| compound | space group | theory | result |
|---|---|---|---|
| Na3Tl5Sb | P63/mcm, hexagonal | DFT-r2SCAN | width of the energy window where the principal components of Re ε differ in sign 0.00 eV; chroma in the L*a*b* color space 3; lightness index L* 87; a* value 2; b* (yellowness/blueness) 1; minimum plasma frequency over polarization directions 3.86 eV |
| BaZnSi | P63/mmc, hexagonal | r2SCAN+rVV10 | width of the energy window where the principal components of Re ε differ in sign 0.00 eV; chroma in the L*a*b* color space 6; lightness index L* 64; a* value 6; b* (yellowness/blueness) -1; minimum plasma frequency over polarization directions 1.32 eV |
| Ca2NiIrN2 | I4/mmm, tetragonal | r2SCAN+rVV10 | width of the energy window where the principal components of Re ε differ in sign 0.28 eV; chroma in the L*a*b* color space 2; lightness index L* 76; a* value -2; b* (yellowness/blueness) 1; minimum plasma frequency over polarization directions 1.99 eV |
| BaHgIn | Imm2 | DFT-r2SCAN | width of the energy window where the principal components of Re ε differ in sign 0.00 eV; chroma in the L*a*b* color space 5; lightness index L* 78; a* value 2; b* (yellowness/blueness) 5; minimum plasma frequency over polarization directions 2.27 eV |
| SrPt2Si2 | I4/mmm, tetragonal | DFT-r2SCAN | width of the energy window where the principal components of Re ε differ in sign 0.00 eV; chroma in the L*a*b* color space 28; lightness index L* 79; a* value -3; b* (yellowness/blueness) 28; minimum plasma frequency over polarization directions 5.10 eV |
| InTaS2 | P63/mmc, hexagonal | r2SCAN+rVV10 | width of the energy window where the principal components of Re ε differ in sign 0.00 eV; chroma in the L*a*b* color space 7; lightness index L* 65; a* value 0.00; b* (yellowness/blueness) -7; minimum plasma frequency over polarization directions 2.59 eV |
| MgPdAl | P4/nmm, tetragonal | DFT-r2SCAN | width of the energy window where the principal components of Re ε differ in sign 0.00 eV; chroma in the L*a*b* color space 8; lightness index L* 91; a* value -1; b* (yellowness/blueness) 8; minimum plasma frequency over polarization directions 6.07 eV |
| Ca2Rh5B4 | Fmmm, orthorhombic | DFT-r2SCAN | width of the energy window where the principal components of Re ε differ in sign 0.00 eV; chroma in the L*a*b* color space 5; lightness index L* 75; a* value 1; b* (yellowness/blueness) 5; minimum plasma frequency over polarization directions 3.27 eV |
| ZrSb3 | Im-3m, cubic | r2SCAN+rVV10 | width of the energy window where the principal components of Re ε differ in sign 0.00 eV; chroma in the L*a*b* color space 11; lightness index L* 83; a* value -3; b* (yellowness/blueness) 10; minimum plasma frequency over polarization directions 6.47 eV |
| SrAlSi3 | I4mm, tetragonal | DFT-r2SCAN | width of the energy window where the principal components of Re ε differ in sign 1.09 eV; chroma in the L*a*b* color space 6; lightness index L* 78; a* value 4; b* (yellowness/blueness) -4; minimum plasma frequency over polarization directions 1.52 eV |
| Ba2Pt9B6 | P6/mmm | DFT-r2SCAN | width of the energy window where the principal components of Re ε differ in sign 0.18 eV; chroma in the L*a*b* color space 15; lightness index L* 73; a* value 4; b* (yellowness/blueness) 14; minimum plasma frequency over polarization directions 3.48 eV |
| Mg3V2Al18 | Fd-3m, cubic | DFT-r2SCAN | width of the energy window where the principal components of Re ε differ in sign 0.00 eV; chroma in the L*a*b* color space 3; lightness index L* 86; a* value -1; b* (yellowness/blueness) -2; minimum plasma frequency over polarization directions 2.49 eV |
| Sr2Pt | R-3m, rhombohedral | DFT-r2SCAN | width of the energy window where the principal components of Re ε differ in sign 0.00 eV; chroma in the L*a*b* color space 29; lightness index L* 74; a* value 10; b* (yellowness/blueness) 28; minimum plasma frequency over polarization directions 2.71 eV |
| Zr2Rh | I4/mmm, tetragonal | r2SCAN+rVV10 | width of the energy window where the principal components of Re ε differ in sign 0.00 eV; chroma in the L*a*b* color space 3; lightness index L* 81; a* value 0.00; b* (yellowness/blueness) 3; minimum plasma frequency over polarization directions 3.62 eV |
| LuCu | Pm-3m | DFT-r2SCAN | width of the energy window where the principal components of Re ε differ in sign 0.00 eV; chroma in the L*a*b* color space 19; lightness index L* 75; a* value 14; b* (yellowness/blueness) 13; minimum plasma frequency over polarization directions 5.71 eV |
| PdInSn | Pnma, orthorhombic | DFT-r2SCAN | width of the energy window where the principal components of Re ε differ in sign 0.00 eV; chroma in the L*a*b* color space 8; lightness index L* 85; a* value -2; b* (yellowness/blueness) -8; minimum plasma frequency over polarization directions 6.12 eV |
| LuMgRh2 | Fm-3m, cubic | r2SCAN+rVV10 | width of the energy window where the principal components of Re ε differ in sign 0.00 eV; chroma in the L*a*b* color space 1; lightness index L* 76; a* value 1; b* (yellowness/blueness) 1; minimum plasma frequency over polarization directions 5.67 eV |
| TiAlB4 | P6/mmm, hexagonal | DFT-r2SCAN | width of the energy window where the principal components of Re ε differ in sign 0.00 eV; chroma in the L*a*b* color space 1; lightness index L* 74; a* value 0.00; b* (yellowness/blueness) 0.00; minimum plasma frequency over polarization directions 5.13 eV |
| Y2MgGa2 | P4/mbm, tetragonal | DFT-r2SCAN | width of the energy window where the principal components of Re ε differ in sign 0.00 eV; lightness index L* 74; minimum plasma frequency over polarization directions 2.85 eV |
| Lu2NiZn | Fm-3m | DFT-r2SCAN | width of the energy window where the principal components of Re ε differ in sign 0.00 eV; chroma in the L*a*b* color space 8; lightness index L* 67; a* value 4; b* (yellowness/blueness) -7; minimum plasma frequency over polarization directions 4.75 eV |
| CaPdCd2 | Pnma, orthorhombic | DFT-r2SCAN | width of the energy window where the principal components of Re ε differ in sign 0.00 eV; chroma in the L*a*b* color space 13; lightness index L* 83; a* value 2; b* (yellowness/blueness) 13; minimum plasma frequency over polarization directions 3.83 eV |
| ZrNbSi | Pnma, orthorhombic | DFT-r2SCAN | width of the energy window where the principal components of Re ε differ in sign 0.00 eV; chroma in the L*a*b* color space 4; lightness index L* 77; a* value 0.00; b* (yellowness/blueness) 4; minimum plasma frequency over polarization directions 2.57 eV |
| Ca2Pd2Cd | Immm, orthorhombic | DFT-r2SCAN | width of the energy window where the principal components of Re ε differ in sign 0.00 eV; chroma in the L*a*b* color space 9; lightness index L* 78; a* value -4; b* (yellowness/blueness) 8; minimum plasma frequency over polarization directions 4.56 eV |
| KCuZrTe3 | Cmcm, orthorhombic | r2SCAN+rVV10 | width of the energy window where the principal components of Re ε differ in sign 0.00 eV; chroma in the L*a*b* color space 16; lightness index L* 69; a* value -3; b* (yellowness/blueness) 15; solar absorptance α_s (flat surface) 65 % |